## MgIn$_{2}$Se$_{4}$ (magnesium indium selenide) (P-42m)
MACE-MPA-0+D3(BJ) (machine-learned potential) results
structural energy difference relative to the R-3m form: 10.90 meV per atom